r2SCAN+rVV10 predicts that Cd5TeS4 (I-4m2, #119) has a shear modulus of 15 GPa and a Young's modulus of 41 GPa.